rhombohedral YOF (No. 166), vacancy-assisted diffusion of substitutional zirconium on yttrium sites, -2 charge state
functional: DFT-r2SCAN
remark: In r2SCAN the search met a form with two or more host atoms on other elements' sites, 3.0 eV under the path's top
migration barrier (within the (0 0 1) plane): 3.24 eV
top of the highest hop in which the guest moves: 3.24 eV

EuSn3(111) surface (No. 221), top layer EuSn3, then EuSn3
functional: DFT-r2SCAN
moment within spheres of topmost atoms (Eu): 6.86 μB

YSbSe3 (No. 11), antisite yttrium on the antimony sublattice (YSb), under the most favorable growth conditions for the defect
functional: r2SCAN+rVV10 with HSE06 band edges
formation energy with Fermi level in mid gap: 0.07 eV

L21 Co2FeAl
functional: DFT-r2SCAN
volume: 11.3 Å³/atom

Nb5GaSb2 (I4/mcm), (100) surface, ending in Nb over Sb
functional: DFT-r2SCAN
surface energy: 1.76 J/m2

BaIn2Te2S2(011) surface (No. 66), top layer Te, then S
functional: r2SCAN+rVV10
tensile surface stress averaged over directions: 0.6 N/m

4H-SiC, scandium–phosphorus complex (ScSi–PC)
functional: DFT-HSE06
net spin moment (charge +1): 1 μB
net spin moment (charge 0): 0 μB

Hf3B4(011) surface (No. 71), top layer Hf, then Hf and B and, on the other side, top layer Hf, then B
functional: DFT-r2SCAN
mean surface energy: 3.55 J/m²
mean tensile surface stress averaged over directions: 2.7 N/m